DFT results

Crystal & Case & Functional & Remark & Molecular adsorption energy (negative if bound) [eV] \\
\hline
TiN (100), bare & RuO4 adsorbed on a full inhibitor layer of butyltrihydroxysilane (bound by Si(nBu)(OH)3 → SiC4H11O3* + ½ H2; 5.6 per nm²), less one molecule per cell,, in-plane cell area 1.78 nm² & optB88-vdW//r2SCAN+rVV10 & not checked against measurements; includes a rearrangement of the surface; its electronic state is in doubt; the adsorbed precursor is ionized, so this holds only at about one per cell & -1.39 \\